Simulation summary

According to r2SCAN, MnIrGa in I-4m2, No. 119 has an energy gain of noncollinear order over the lowest collinear state of 12.5 meV per magnetic atom, an energy gain of noncollinear order at fixed geometry of 38.6 meV per magnetic atom, a noncoplanar energy gain ΔE vs. the lowest collinear or coplanar spin arrangement of 11.6 meV per magnetic atom, an energy gain ΔE of the lowest spin order identified, collinear or noncollinear, vs. the candidate's own order of 12.5 meV per magnetic atom, an angle between the nearest non-collinear spins of 109 deg and a m<sub>net</sub> per magnetic atom (spins free to rotate) of 0.00 μ_B.
At the r2SCAN level, MnInGaAlO6 in P3m1 shows a cell volume per atom of 10.5 Å^3/atom.
At the r2SCAN level, Fe2CuBe2Al in P4/mmm shows a total magnetic moment per atom of 0.00 Bohr magnetons per atom.
According to r²SCAN+rVV10, the MgSn<sub>3</sub>Te<sub>4</sub>(211) surface in Pm-3m, No. 221 has a surface energy per unit area of 0.37 J m⁻².
At the PBEsol+DMFT at 600 K with a fixed double counting level, TaCo6Ni in P4/mmm (double counting: fixed, bands: pbesol, kelvin: 600) shows a smaller of the magnetic-ion shares of the valence and conduction band edge states in DMFT, taken as 0 when no gap exists or a wide band sets it of 0.00 %.
According to r2SCAN, Ba<sub>2</sub>Ag<sub>2</sub>WTe<sub>5</sub> in R-3m, No. 166 (remark: the magnetic order is undecided) has a total magnetic moment per atom of 0.00 Bohr magnetons per atom.
At the r²SCAN+rVV10 level, CuBiSb2 in P-3 shows a cell volume per atom of 27.2 Å^3/atom.
At the r2SCAN level, Zr<sub>3</sub>FeCo<sub>2</sub>N in Fd-3m, No. 227 shows a shear modulus μ of 97 GPa and a Young's modulus E of 244 GPa.
According to r2SCAN, NaAg<sub>2</sub>Fe<sub>5</sub>S<sub>9</sub> in P2<sub>1</sub>, No. 4 has a theoretical density of 3.65 g/cm^3, a formation energy ΔE<sub>cp</sub> relative to the most competing phases of 35 meV/atom and a cohesive energy of 3.89 eV/atom.
At the HSE06 level, zirconium fluoride (ZrF<sub>4</sub>) in Cmcm, No. 63 shows a calculated band gap of 7.25 eV.
According to BEEF-vdW, Ca<sub>5</sub>Cu<sub>4</sub>S<sub>7</sub> in P6<sub>3</sub>/mmc, No. 194 (compare: mixture) has a BEEF-vdW formation energy of -1.427 eV/atom, a standard deviation σ<sub>BEEF</sub> of the formation energy E<sub>f</sub> of 0.179 eV/atom, an ensemble spread of the energy of decomposition into competing phases of 22 meV/atom and an ensemble fraction with E < E(competing-phase mixture) of 8 %.
According to HSE06, selenium(IV) oxide (SeO<sub>2</sub>) in Cccm, No. 66 has a calculated minimum direct band gap of 5.37 eV.
According to r2SCAN, the (11-26) facet of lithium hexafluoroantimonate(V) (LiSbF<sub>6</sub>) in R-3, No. 148 has a surface energy per unit area of 0.23 J m⁻².
According to r2SCAN, Ti<sub>2</sub>NiGe<sub>2</sub> in P-4m2, No. 115 has a theoretical density of 6.42 g/cm^3, a formation energy ΔE<sub>cp</sub> relative to the most competing phases of 77 meV/atom, a cohesive energy of 4.99 eV/atom and a D(E<sub>F</sub>) of 0.30 per eV per atom.
According to HSE06, MgZnSe<sub>2</sub> in Pmn2<sub>1</sub>, No. 31 has a calculated minimum direct band gap of 2.98 eV.
At the r²SCAN+rVV10 level, the MgAl<sub>2</sub>Se<sub>4</sub>(111) surface in Pm, No. 6 shows a surface energy per unit area of 0.45 J m⁻².